Relaxed structures from a DFT study of cyclo[CH2CH2CH2CH2CH2] adsorbed on Si-terminated HfSi(210) (axes b < c < a)

They can include metastable forms and reference structures, such as a clean host or a free molecule. Learned potentials proposed many of the starting structures, and made any amorphous part.

A slab (C5H10Hf24Si24), relaxed in rev-vdW-DF2 with the first 20 atoms held:
63
Lattice="11.48 0 0 -4.7718 9.3161 0 0 0 25" pbc="T T F"
Si 0.788 1.233 6
Si 4.815 4.577 6
Si -1.598 5.891 6
Si 2.429 9.235 6
Hf 9.566 1.217 6.156
Hf 3.223 2.393 6.156
Hf 7.18 5.875 6.156
Hf 0.837 7.051 6.156
Hf 6.514 2.595 6.669
Hf 0.172 3.771 6.669
Hf 4.129 7.253 6.669
Hf -2.214 8.428 6.669
Si 4.923 0.411 6.825
Si 8.95 3.754 6.825
Si 2.537 5.069 6.825
Si 6.564 8.412 6.825
Si 2.329 3.303 8.543
Si 7.395 4.618 8.543
Si -0.057 7.961 8.543
Si 5.009 9.276 8.543
Hf 2.3 9.276 8.749
Hf 0.738 1.109 8.761
Hf 4.686 4.613 8.76
Hf -1.649 5.768 8.763
Hf 4.032 1.34 9.241
Hf 9.174 2.485 9.249
Hf 1.642 5.998 9.24
Hf 6.791 7.144 9.254
Si -2.309 8.416 9.35
Si 6.451 2.528 9.376
Si 0.077 3.759 9.351
Si 4.066 7.187 9.355
Hf 2.238 3.338 11.181
Hf 7.365 4.532 11.191
Hf -0.154 7.99 11.176
Hf 4.984 9.19 11.184
Si 2.557 7.979 11.308
Si -0.148 2.079 11.353
Si 4.949 3.32 11.365
Si -2.539 6.733 11.363
Hf 1.586 0.086 11.625
Hf -0.794 4.749 11.627
Hf 4.353 5.902 11.625
Hf 6.744 1.236 11.695
Si 3.971 1.191 12.046
Si 9.049 2.559 12.049
Si 1.607 5.856 12.063
Si 6.646 7.205 12.072
H 6.828 0.069 13.591
H 6.69 1.774 14.301
C 6.831 0.699 14.527
H 9.026 0.49 14.632
H 3.46 7.546 14.918
H 0.016 9.277 14.9
C 8.131 0.368 15.261
H 1.204 7.243 15.349
C 5.743 0.103 15.427
C 3.129 8.232 15.716
C 1.594 8.093 15.929
H 8.237 1.043 16.128
H 5.558 0.793 16.266
H 3.708 7.979 16.615
H 1.339 7.907 16.981

A slab (C5H10Hf24Si24), relaxed in rev-vdW-DF2 with the first 20 atoms held:
63
Lattice="11.48 0 0 -4.7718 9.3161 0 0 0 25" pbc="T T F"
Si 0.788 1.233 6
Si 4.815 4.577 6
Si -1.598 5.891 6
Si 2.429 9.235 6
Hf 9.566 1.217 6.156
Hf 3.223 2.393 6.156
Hf 7.18 5.875 6.156
Hf 0.837 7.051 6.156
Hf 6.514 2.595 6.669
Hf 0.172 3.771 6.669
Hf 4.129 7.253 6.669
Hf -2.214 8.428 6.669
Si 4.923 0.411 6.825
Si 8.95 3.754 6.825
Si 2.537 5.069 6.825
Si 6.564 8.412 6.825
Si 2.329 3.303 8.543
Si 7.395 4.618 8.543
Si -0.057 7.961 8.543
Si 5.009 9.276 8.543
Hf 0.741 1.107 8.758
Hf 4.686 4.613 8.751
Hf -1.648 5.767 8.77
Hf 2.3 9.271 8.754
Hf 4.026 1.338 9.237
Hf 1.643 5.995 9.245
Hf 6.795 7.145 9.248
Hf 9.18 2.484 9.252
Si 6.452 2.527 9.352
Si 0.081 3.757 9.352
Si 4.065 7.185 9.353
Si -2.308 8.416 9.376
Hf 2.242 3.333 11.181
Hf 7.373 4.527 11.187
Hf -0.145 7.988 11.184
Hf 4.98 9.182 11.182
Si -0.15 2.071 11.324
Si 4.955 3.323 11.347
Si -2.534 6.734 11.368
Si 2.562 7.979 11.36
Hf 6.748 1.243 11.618
Hf -0.794 4.744 11.63
Hf 4.349 5.897 11.618
Hf 1.589 0.092 11.713
Si 4.016 1.196 12.036
Si 6.64 7.181 12.043
Si 9.044 2.541 12.069
Si 1.606 5.844 12.068
H 0.624 0.646 13.714
H -2.553 9.052 13.937
C 1.392 0.291 14.447
H 1.687 2.453 14.8
H 3.084 1.449 15.198
C 1.983 1.487 15.236
H 7.553 7.614 15.234
C -4.057 8.677 15.48
H 6.337 8.875 15.498
C 1.481 1.296 16.679
H 0.489 1.764 16.799
C -3.426 9.091 16.816
H -2.426 8.634 16.916
H 2.152 1.746 17.424
H -4.023 8.78 17.685

A slab (C5H10Hf24Si24), relaxed in rev-vdW-DF2 with the first 20 atoms held:
63
Lattice="11.48 0 0 -4.7718 9.3161 0 0 0 25" pbc="T T F"
Si 0.788 1.233 6
Si 4.815 4.577 6
Si -1.598 5.891 6
Si 2.429 9.235 6
Hf 9.566 1.217 6.156
Hf 3.223 2.393 6.156
Hf 7.18 5.875 6.156
Hf 0.837 7.051 6.156
Hf 6.514 2.595 6.669
Hf 0.172 3.771 6.669
Hf 4.129 7.253 6.669
Hf -2.214 8.428 6.669
Si 4.923 0.411 6.825
Si 8.95 3.754 6.825
Si 2.537 5.069 6.825
Si 6.564 8.412 6.825
Si 2.329 3.303 8.543
Si 7.395 4.618 8.543
Si -0.057 7.961 8.543
Si 5.009 9.276 8.543
Hf 0.737 1.108 8.762
Hf 4.684 4.617 8.751
Hf -1.649 5.766 8.762
Hf 2.299 9.273 8.757
Hf 4.028 1.339 9.239
Hf 1.644 5.997 9.244
Hf 6.79 7.144 9.249
Hf 9.176 2.486 9.252
Si 6.45 2.531 9.358
Si 0.077 3.758 9.352
Si 4.063 7.189 9.362
Si -2.308 8.416 9.351
Hf 2.233 3.332 11.18
Hf 7.365 4.531 11.192
Hf -0.15 7.992 11.182
Hf 4.976 9.189 11.189
Si 4.943 3.323 11.335
Si -0.153 2.075 11.359
Si -2.538 6.735 11.357
Si 2.559 7.978 11.363
Hf 1.589 0.088 11.627
Hf 6.736 1.244 11.628
Hf -0.799 4.744 11.629
Hf 4.354 5.898 11.645
Si 6.653 7.215 12.05
Si 3.988 1.19 12.054
Si 9.034 2.543 12.065
Si 1.596 5.845 12.059
H 4.744 5.282 13.82
H 7.26 4.526 14.136
H 6.12 2.502 14.394
H 3.847 3.178 14.595
C 4.648 5.204 14.936
H 6.382 6.558 15.121
C 6.89 4.407 15.174
H 3.795 5.826 15.242
C 5.965 3.168 15.263
C 4.514 3.717 15.285
C 6 5.606 15.523
H 7.783 4.326 15.81
H 6.176 2.567 16.159
H 4.082 3.623 16.295
H 5.902 5.716 16.616

A slab (C5H10Hf24Si24), relaxed in rev-vdW-DF2 with the first 20 atoms held:
63
Lattice="11.48 0 0 -4.7718 9.3161 0 0 0 25" pbc="T T F"
Si 0.788 1.233 6
Si 4.815 4.577 6
Si -1.598 5.891 6
Si 2.429 9.235 6
Hf 9.566 1.217 6.156
Hf 3.223 2.393 6.156
Hf 7.18 5.875 6.156
Hf 0.837 7.051 6.156
Hf 6.514 2.595 6.669
Hf 0.172 3.771 6.669
Hf 4.129 7.253 6.669
Hf -2.214 8.428 6.669
Si 4.923 0.411 6.825
Si 8.95 3.754 6.825
Si 2.537 5.069 6.825
Si 6.564 8.412 6.825
Si 2.329 3.303 8.543
Si 7.395 4.618 8.543
Si -0.057 7.961 8.543
Si 5.009 9.276 8.543
Hf 2.3 9.275 8.748
Hf 0.738 1.109 8.76
Hf 4.686 4.612 8.761
Hf -1.648 5.768 8.763
Hf 4.033 1.339 9.241
Hf 9.174 2.484 9.248
Hf 1.642 5.998 9.24
Si 0.077 3.759 9.35
Hf 6.792 7.144 9.254
Si -2.309 8.416 9.349
Si 6.451 2.528 9.38
Si 4.067 7.187 9.355
Hf 2.239 3.338 11.181
Hf 7.365 4.533 11.19
Hf -0.155 7.99 11.175
Hf 4.984 9.19 11.186
Si 2.558 7.978 11.306
Si -0.146 2.079 11.351
Si 4.95 3.32 11.367
Si -2.538 6.733 11.363
Hf 1.585 0.085 11.624
Hf -0.793 4.75 11.626
Hf 4.354 5.902 11.623
Hf 6.744 1.234 11.706
Si 3.968 1.192 12.045
Si 9.053 2.56 12.042
Si 1.607 5.857 12.064
Si 6.647 7.204 12.072
H 6.646 0.04 13.616
H 6.839 1.823 14.061
C 6.849 0.776 14.441
H 3.938 8.948 14.502
H 4.784 0.299 15.047
C 8.197 0.399 15.107
H 8.879 1.26 15.16
C 5.755 0.546 15.499
H 1.506 7.784 15.825
H 5.62 1.46 16.101
C 1.578 8.746 16.364
C 3.049 9.163 16.501
H 3.706 8.342 16.818
H 7.905 0.645 17.257
H 1.067 8.627 17.33

A slab (C5H10Hf24Si24), relaxed in rev-vdW-DF2 with the first 20 atoms held:
63
Lattice="11.48 0 0 -4.7718 9.3161 0 0 0 25" pbc="T T F"
Si 0.788 1.233 6
Si 4.815 4.577 6
Si -1.598 5.891 6
Si 2.429 9.235 6
Hf 9.566 1.217 6.156
Hf 3.223 2.393 6.156
Hf 7.18 5.875 6.156
Hf 0.837 7.051 6.156
Hf 6.514 2.595 6.669
Hf 0.172 3.771 6.669
Hf 4.129 7.253 6.669
Hf -2.214 8.428 6.669
Si 4.923 0.411 6.825
Si 8.95 3.754 6.825
Si 2.537 5.069 6.825
Si 6.564 8.412 6.825
Si 2.329 3.303 8.543
Si 7.395 4.618 8.543
Si -0.057 7.961 8.543
Si 5.009 9.276 8.543
Hf 4.686 4.618 8.749
Hf 0.738 1.109 8.764
Hf -1.648 5.767 8.761
Hf 2.3 9.271 8.76
Hf 4.028 1.339 9.24
Hf 1.646 5.998 9.24
Hf 6.789 7.143 9.25
Hf 9.177 2.486 9.254
Si 0.077 3.758 9.35
Si 6.452 2.529 9.355
Si 4.065 7.186 9.375
Si -2.309 8.417 9.351
Hf 2.232 3.333 11.177
Hf 7.371 4.532 11.184
Hf -0.148 7.995 11.181
Hf 4.98 9.19 11.191
Si 4.944 3.321 11.31
Si -0.152 2.075 11.364
Si -2.534 6.737 11.354
Si 2.564 7.978 11.363
Hf 1.593 0.091 11.628
Hf 6.74 1.245 11.624
Hf -0.799 4.744 11.626
Hf 4.359 5.895 11.692
Si 1.587 5.85 12.045
Si 3.993 1.198 12.063
Si 9.033 2.547 12.072
Si 6.663 7.216 12.05
H 4.614 4.768 13.597
H 4.168 6.409 14.326
C 4.451 5.361 14.542
H 2.523 4.314 14.757
H 6.641 5.481 14.796
H 6.19 3.118 14.99
H 3.975 2.471 15.239
C 3.41 4.582 15.351
C 5.736 5.207 15.359
C 5.699 3.723 15.771
C 4.191 3.349 15.868
H 3.067 5.21 16.189
H 5.681 5.865 16.243
H 6.244 3.537 16.707
H 3.895 3.09 16.893
